Calculated properties

[PET-MAD-S 1.6 (machine-learned potential)] ZrCu [Pm-3m]: energy relative to the Cm structure = 52.73 meV/atom
[MACE-MPA-0 (machine-learned potential)] MgZnO2 [P3m1]: energy relative to the Cm structure = -1.47 meV/atom
[GGA-PBEsol] BiSnAu2 [Pmmn]: energy relative to the Cm structure = -2.90 meV/atom
[LDA (VWN)] ordered ZnS0.5Se0.5 [R3m] (remark: doubtful: it includes the strain energy of another functional's geometry): energy relative to the Cm structure = -1.82 meV/atom
[SCAN] Rh2SrSiGe [P4/nmm] (remark: doubtful: it includes the strain energy of another functional's geometry): energy relative to the Cm structure = 84.47 meV/atom
[PET-OMAD-S (machine-learned potential)] aluminium antimonide (AlSb) [Cmcm]: energy relative to the Cm structure = -144.1 meV/atom
[HSE] K2TaNbO6 [P4/mmm] (remark: doubtful: it includes the strain energy of another functional's geometry): energy relative to the Cm structure = 4.68 meV/atom